Simulation summary

MoAg (space group R-3m) by DFT (r2SCAN) => atomic volume 16.3 Å3/atom
CoPd4NiSn2 (space group Amm2) by MACE-MPA-0 (machine-learned potential) (remark: without LO-TO splitting) => maximum zone-center phonon frequency (no LO-TO splitting) 203 cm^-1
SO4 (space group C2/c) by MVS => max. atomic spin moment ms 0.459 μB
NaCaScF6 (space group P3), on the lattice of NaCaYF6 by hybrid DFT (HSE06) => avg. NN distance rNN 2.205 Å, average nearest-neighbor distance at the 9-coordinate Sc site 2.268 Å